DFT results

Q: What does GGA-PBE give for the (010) face of MoWC₂S₂ (Cm, no. 8) (5.6 Å thin film)?
A: The electron work function is 5.3 eV.

Q: What does PBE+D3(BJ) give for the (110) face of MgO (Fm-3m, no. 225) (4.5 Å thin film)?
A: The E_vac − E_CBM is 3.2 eV.
In the lab, MgO (Fm-3m) shows an electron affinity of 1 eV.

Task: estimate the GGA-PBE result for the (010) surface of Ga4PAs2Sb (Cm) (10.3 Å film).
Answer: E_vac − E_CBM 4.1 eV

Q: What does GGA-PBE give for the (11-20) face of BiGaMg₄ (R-3m, no. 166) (4.7 Å thin film)?
A: The E_vac − E_VBM is 3.3 eV.

Q: What does PW91 give for the (100) face of GaIn₂As₃ (I-4m2, no. 119) (4.2 Å thin film) (remark: doubtful: it includes the strain energy of another functional's geometry)?
A: The surface energy per unit area is 0.4 J/m2.

Task: estimate the r²SCAN result for Ag3In (P-3m1).
Answer: near-Fermi-level density of states (DOS, window half-width ≈ 0.2 eV) 0.287 states/eV per atom and mean Fermi speed 11.41 10⁵ m/s

Task: estimate the GGA-PBE result for Ga₂NAs (R3m, no. 160).
Answer: average volume per atom 18 A^3/atom

Task: estimate the r2SCAN+rVV10 result for a S-for-I substitution (S_I) (site 2 of 3) in a sheet of ordered MgI₀.₇₅Br₁.₂₅ (S doping level: 11.1%).
Answer: E_vac − E_CBM 5.7 eV

Task: estimate the GGA-PBE result for the (110) face of tetragonal LaC₂ (11.2 Å thin film).
Answer: near-Fermi-level density of states (DOS, window half-width ≈ 0.2 eV) 0.368 states/eV per atom

Q: What does revPBE give for the (100) surface of TiVGe2Si2 (C2) (4.2 Å film)?
A: The electron work function is 4.1 eV.

Q: What does PBE+D3(BJ) give for SnHf₂S₆ (C2/m, no. 12)?
A: The hole eff. mass (directional harmonic avg.) is 0.651 m0.

Q: What does GGA-PBEsol give for MoCrRe₂O₁₂ (I4/mmm, no. 139)?
A: The polycrystalline transverse sound velocity is 4.498 km/s and the Θ_D (elastic) is 637.5 K.